First-principles data

1. CH3CHCHN(CH3)CH3 adsorbed on Al-terminated θ-CuAl2(001): optB88-vdW//rev-vdW-DF2 (remark: the same calculation in rev-vdW-DF2 missed its lab check) E_ads (negative if bound) -1.68 eV, formation energy relative to CH4(g), NH3(g) and H2(g) 3.28 eV
2. PCl3 adsorbed on silicon (100)-(2×1) terminated with one H per dimer atom, molecular adsorption, coverage 0.85 nm⁻²: RPBE-D3//r²SCAN+rVV10 (remark: not checked against measurements; at best metastable, as a reacted form is lower in r2SCAN+rVV10) adsorption energy E_ads (negative = exothermic) -0.30 eV